Simulation summary

NiS2 (space group Pnnm) / DFT-r2SCAN / nearest-neighbour S–S distance 2.07 Å / dNN(Ni–S) 2.38 Å
Fe6CoPt12 (space group R-3) / DFT-r2SCAN / number of electrons in occupied 3d states per Fe atom 6.5 / occupied Fe 3d band centre relative to EF -3.70 eV / number of electrons in occupied 3d states per Co atom 7.6 / occupied Co 3d band centre relative to EF -2.54 eV / number of electrons in occupied 5d states per Pt atom 9.0 / occupied Pt 5d band centre relative to EF -3.67 eV
K8OBr3Cl3 (space group R-3m) / r2SCAN+rVV10 / electron effective mass 0.57 m0
C12H9CdCl2N3 (space group P-1) / r2SCAN+rVV10 shifted to the HSE06 gap / refractive index in the long-wavelength limit 1.93 / electronic part of the relative permittivity (εel) 3.71 / refractive index at 589 nm 2.03 / long-wavelength refractive-index anisotropy 0.553 / birefringence value (Δn) at λ = 589 nm 0.704 / Abbe value 11
Zr6BP2 (space group P-62m) / DFT-r2SCAN / mean Bader effective charge QB of Zr 0.99 e / mean Bader effective charge QB of B -1.97 e / mean Bader effective charge QB of P -1.97 e
Th2H2TeSe2 (space group R-3m) / r2SCAN+rVV10 / theoretical Eg (direct) 2.69 eV / theoretical energy gap including spin-orbit interaction 2.47 eV
BaMn2Ru4O11 (space group C2/c) / r2SCAN+U / mean Bader atomic volume of barium 21.8 Å^3 / mean Bader atomic volume of manganese 9.0 Å^3 / mean Bader atomic volume of ruthenium 11.0 Å^3 / mean Bader atomic volume of oxygen 11.2 Å^3
Ca2IrBiN (space group P4/mmm) / DFT-r2SCAN / mean Bader effective charge QB of Ca 1.43 e / mean Bader effective charge QB of Ir -0.26 e / mean Bader effective charge QB of Bi -1.26 e / mean Bader effective charge QB of N -1.33 e